Simulation summary

SevenNet-l3i5 (machine-learned potential) gives NaTl2TaO4 (space group Cm, no. 8) a Hill shear modulus of 10.98 GPa, a Hill Young's modulus E_H of 28.94 GPa, a Poisson's ratio (Voigt–Reuss–Hill average) of 0.318, a polycrystalline longitudinal sound velocity of 2.438 km/s, a transverse elastic wave velocity in the polycrystal of 1.260 km/s and a θ_D from elastic constants of 153.9 K. DFT-HSE06 gives Y3Au2Ga (space group P4/mmm, no. 123) (uniaxial strain ∥ [100]: -0.75%) a near-Fermi-level density of states (DOS, window half-width ≈ 0.2 eV) of 0.435 states/eV per atom, an elastic strain energy of 0.236 meV per atom and a uniaxial stress (+ tensile, − compressive) of -0.645 GPa.